Simulation summary

compound  space group  system  functional  remark  result
alpha-trisilicon tetranitride  P31c, trigonal  substitutional Nb impurity at the Si site, 6c site, 4-fold coordinated by nitrogen, average site–N distance 1.74 Å  r2SCAN with HSE06 band edges  less sure for a partly filled d or f shell; the host's gap may be too narrow; this method missed its lab check  E(0/+) - E<sub>VBM</sub> 3.09 eV; E<sub>CBM</sub> - E(0/+) 3.04 eV; E(-/0) - E<sub>VBM</sub> 4.11 eV; E<sub>CBM</sub> - E(-/0) 2.02 eV
4H-SiC  P63mc  interstitial H next to interstitial H, net spin 1 μB at charge -1 and 0 μB at charge -2  DD-r2SCAN  one charge is never the lowest (negative U); the pair isn't bound at some charges  E(2-/-) - E<sub>VBM</sub> 1.68 eV; E<sub>CBM</sub> - E(2-/-) 1.82 eV
tetragonal lead(II) titanate  P4mm, tetragonal  Ta interstitial defect  HSE06  a lower state may be missing; spin-orbit coupling matters here, and is left out; a less sure level; less sure for a partly filled d or f shell; an unsure finite-size correction; the host's gap is unsure; the guest may have taken a host atom's site; this method missed its lab check  E(4+/5+) - E<sub>VBM</sub> 1.84 eV; E<sub>CBM</sub> - E(4+/5+) 1.30 eV
interstitial O in amorphous In-Ga-Zn-O with an In:Ga:Zn atomic ratio of 3:1:1  -  site with a peroxide configuration at q = 0, one O bonded to two In (2.11, 2.11 Å), the other to Zn (2.06 Å) and In (2.15 Å)  r2SCAN  a learned potential made the glass; not checked against measurements, and a related check on crystals missed; one site in one model  E(2-/0) - E<sub>VBM</sub> 0.49 eV
Ti-doped 2H-WS<sub>2</sub> monolayer (free-standing) with Ti replacing W and a neighbouring adsorbed H atom  -  -  r2SCAN+rVV10  depends on the cell's size; the same atoms are lower as another defect; such values missed their lab check  E(0/+) - E<sub>VBM</sub> -0.17 eV; E<sub>CBM</sub> - E(0/+) 2.15 eV; ε(+1/0) − E<sub>vac</sub> -6.13 eV
baddeleyite-type hafnium(IV) oxide  -  substitutional S impurity at the O site, at the 4e position, surrounded by 3 hafnium and 1 oxygen atoms averaging 2.19 Å away  HSE06  a charge may not be stable; the host's gap may be too narrow  E(2-/0) - E<sub>VBM</sub> 5.64 eV; E<sub>CBM</sub> - E(2-/0) 0.04 eV
Ti on Mo's site beside O on S's site in free-standing monolayer 2H-MoS2  -  -  HSE06  such values missed their lab check  E(0/+) - E<sub>VBM</sub> -0.04 eV; E<sub>CBM</sub> - E(0/+) 2.26 eV; ε(+1/0) − E<sub>vac</sub> -6.41 eV; E(-/0) - E<sub>VBM</sub> 0.93 eV; E<sub>CBM</sub> - E(-/0) 1.29 eV; ε(0/-1) − E<sub>vac</sub> -5.44 eV
α-gallium sesquioxide  -  Cl interstitial defect  DD-RSH-CAM  a lower state may be missing; an unsure finite-size correction; the host's gap may be too wide; this method missed its lab check  E(+/5+) - E<sub>VBM</sub> 2.26 eV; E<sub>CBM</sub> - E(+/5+) 3.64 eV